First-principles data

When a neutral Ti-on-Nb antisite in TiNbC2 (P4/mmm) (32-atom cell) is calculated with DFT (PBEsol), the mean outward shift of the defect site's first shell of neighbours is -0.022 Å and the largest shift of a host atom is 0.024 Å. We ran DFT (PBE) on a neutral vacancy on the Sc sublattice (site 2 of 2) in Sc3AlN4 (I4/mmm, No. 139) (32-atom supercell) and found that its mean outward shift of the defect site's first shell of neighbours is 0.120 Å and its largest shift of a host atom is 0.169 Å. When a neutral Fe-on-P antisite in FePI (Pmn21, No. 31) (24-atom supercell) is calculated with DFT (PBEsol), the mean outward shift of the defect site's first shell of neighbours is 0.054 Å and the largest shift of a host atom is 0.080 Å. When a neutral S vacancy (site 1 of 3) in HfSnS3Se (P3m1) (24-atom cell) is calculated with r2SCAN+D3(BJ), the mean outward shift of the defect site's first shell of neighbours is 0.017 Å and the largest shift of a host atom is 0.655 Å. We ran DFT (PBEsol) on a neutral Mg-on-Zn antisite in Mg3ZnSe4 (R-3m, No. 166) (32-atom supercell) and found that its mean outward shift of the defect site's first shell of neighbours is 0.044 Å and its largest shift of a host atom is 0.045 Å. We ran DFT (PBEsol) on a neutral vacancy on the Si sublattice (site 2 of 4) in Ge3Si5 (Amm2, No. 38) (32-atom supercell) and found that its mean outward shift of the defect site's first shell of neighbours is -0.340 Å and its largest shift of a host atom is 0.419 Å. When a neutral vacancy on the N sublattice (site 7 of 8) in SiGe5N8 (Pm, No. 6) (28-atom supercell) is calculated with DFT (PBEsol), the mean outward shift of the defect site's first shell of neighbours is -0.073 Å and the largest shift of a host atom is 0.280 Å. When a neutral Mg vacancy (site 1 of 2) in MgZn2O3 (Cm) (36-atom cell) is calculated with DFT (PBEsol), the mean outward shift of the defect site's first shell of neighbours is 0.224 Å and the largest shift of a host atom is 0.290 Å.